When Pt3Zn3TlSn in #38 is calculated with PBE, the energy of formation is -0.19 eV/atom.
When Sn2Ge3Te5 in #12 is calculated with PBE, the shortest distance from Te to its first shell of neighbours is 2.995 Å and the longest distance from Te to its first shell of neighbours is 3.172 Å.
When Zr11VO24 in #25 (+2% (001) biaxial strain) is calculated with PBE, the net moment is 0.03 μB/atom.
We ran PET-OMat-S (machine-learned potential) on NbWMoSi6 in #107 and found that its elastic constant C44 is 164.3 GPa, its Poisson's ratio (Hill average) is 0.196, its longitudinal speed of sound in a polycrystal is 7.378 km/s, its transverse speed of sound in a polycrystal is 4.536 km/s and its elastic Debye temperature is 618.2 K.
We ran PBE on Li2PdP2O7 in #74 (remark: doubtful) and found that its hole mass (harmonic mean over directions) is 1.363 m_e.
When TaNbP2 in #44 (-3% (010) biaxial strain) is calculated with PBE, the volume is 15.4 Å³/atom.
When Lu5Ni19B6 in #191 is calculated with PBE, the largest spin moment on one atom is 0.000 μB.
We ran MACE-MPA-0+D3(BJ) (machine-learned potential) on Mg3CdZn2Te6 in P3m1 and found that its shear modulus (Hill average) is 13.94 GPa, its Young's modulus (Hill average) is 37.90 GPa, its elastic constant C11 is 68.05 GPa, its elastic constant C12 is 35.08 GPa, its elastic constant C13 is 30.33 GPa and its elastic constant C33 is 76.12 GPa.
We ran HSE06@PBE on a sheet of GeBiSbS4 and found that its calculated smallest direct gap is 1.695 eV.
When MgGeZnO3 in P3m1 (on the lattice of MgCdZnO3) is calculated with r2SCAN, the hole mass (harmonic mean over directions) is 4.698 m_e.
We ran PBE on SnZnSeTe in #156 and found that its volume is 32.7 Å³/atom.
When RuTiS4 in #65 is calculated with SCAN, the density of states within about 0.2 eV of the Fermi level is 0.547 states/eV per atom.